DFT results

α-cristobalite SiO2(101) with 4.9 single silanols per nm², reaction O-Zr(C5H5)(NMe2)2* + H2 → O-ZrH(C5H5)(NMe2)* + HNMe2 (co-reactant's ligand exchange; following O-H* + ZrCp(NMe2)3 → O-Zr(C5H5)(NMe2)2* + HNMe2; the grafted Zr is bonded to one O of the surface), 1.63 nm² cell; r²SCAN+rVV10; TS bond length of the new H-N bond 1.41 Å; TS bond length of the new Zr-H bond 2.09 Å; H-H distance at the transition state (a bond that the reaction breaks) 0.98 Å; saddle-point distance R(Zr···N) of the bond broken in the reaction 2.19 Å; TS imaginary frequency (lower bound) 1056 cm^-1